r2SCAN on HSE06 geometries gives Re on Si's site in diamond cubic Si (Fd-3m) (charge 0, spin 1/2, about D2d symmetry, nucleus: Si with 4 Si at 2.35 to 2.36 Å, 3.86 Å from the atom with the most spin, mean of 8 alike) (remark: a mean over unlike nuclei or directions) a ∫(ρ↑ − ρ↓) dV over the atom's Voronoi cell of 0.016 electrons. PBEsol + Landauer transport gives O at the asymmetric 35.4° grain boundary (1 -4 1)/(-11 -4 5) (Σ27) in fcc Cu (lowest arrangement found, 2.46 solute atoms per nm²) (remark: the same calculation in r2SCAN missed its lab check on pure metals' clean boundaries; the solute changed the boundary's structure) a ΔRA relative to the clean boundary of 0.317 fΩ m², a RA product of 0.485 fΩ m², an average probability of electron reflection of 35.5 % and a Landauer conductance per unit area of 0.7313 ×10¹⁵ S/m².